- Sb substituting for one Pt atom in the first layer of the Pt(111) surface: rev-vdW-DF2 h_Sb above the clean-surface top atomic plane 0.20 Å, displacement Δr of Sb from its nominal lattice site 0.20 Å, minimum Sb–Pt interatomic distance 2.82 Å, net Bader charge of Sb 0.82 e, largest shift in a host atom's position 0.06 Å
- Sb in place of one Al atom 2.1 Å below the Al/Ni-terminated NiAl(110) surface: rev-vdW-DF2 h_Sb above the clean-surface top atomic plane -2.06 Å, displacement Δr of Sb from its nominal lattice site 0.07 Å, minimum Sb–Ni interatomic distance 2.50 Å, minimum Sb–Al interatomic distance 2.94 Å, net Bader charge of Sb 0.01 e, largest shift in a host atom's position 0.15 Å
- Sb substituting for one Rh atom at a depth of 5.2 Å in Rh(110): rev-vdW-DF2 h_Sb above the clean-surface top atomic plane -5.22 Å, displacement Δr of Sb from its nominal lattice site 0.01 Å, minimum Sb–Rh interatomic distance 2.70 Å, net Bader charge of Sb 0.77 e, largest shift in a host atom's position 0.11 Å
- substitutional Sb at the Si site 2.1 Å below the Ru/Si-terminated CsCl-type RuSi(110) surface: rev-vdW-DF2 h_Sb above the clean-surface top atomic plane -2.06 Å, displacement Δr of Sb from its nominal lattice site 0.05 Å, minimum Sb–Ru interatomic distance 2.54 Å, minimum Sb–Si interatomic distance 2.98 Å, net Bader charge of Sb 0.71 e, largest shift in a host atom's position 0.18 Å
- Sb_Si in TiSi2(111) (C54 phase, Si termination, depth 4.4 Å), lattice constants ordered a < b < c: rev-vdW-DF2 (remark: the clean surface is partly reconstructed) h_Sb above the clean-surface top atomic plane -4.32 Å, displacement Δr of Sb from its nominal lattice site 0.07 Å, minimum Sb–Ti interatomic distance 2.63 Å, minimum Sb–Si interatomic distance 2.64 Å, net Bader charge of Sb -0.49 e, largest shift in a host atom's position 0.25 Å
- Sb in place of one Si atom 4.4 Å below the Co/Si-terminated CoSi(100) surface: rev-vdW-DF2 h_Sb above the clean-surface top atomic plane -4.34 Å, displacement Δr of Sb from its nominal lattice site 0.05 Å, minimum Sb–Co interatomic distance 2.43 Å, minimum Sb–Si interatomic distance 2.81 Å, net Bader charge of Sb 0.40 e, largest shift in a host atom's position 0.16 Å
- substitutional Sb at the Al site 5.5 Å below the Al-terminated γ-TiAl(110) surface, indexed on the four-atom unit cell: rev-vdW-DF2 h_Sb above the clean-surface top atomic plane -5.50 Å, displacement Δr of Sb from its nominal lattice site 0.04 Å, minimum Sb–Al interatomic distance 2.85 Å, minimum Sb–Ti interatomic distance 2.87 Å, net Bader charge of Sb -1.56 e, largest shift in a host atom's position 0.13 Å
- Sb substituting for one Cu atom at a depth of 1.2 Å in Cu(110), antimony relaxes away from the ideal site: rev-vdW-DF2 h_Sb above the clean-surface top atomic plane 1.24 Å, displacement Δr of Sb from its nominal lattice site 2.40 Å, minimum Sb–Cu interatomic distance 2.56 Å, net Bader charge of Sb 0.05 e, largest shift in a host atom's position 0.06 Å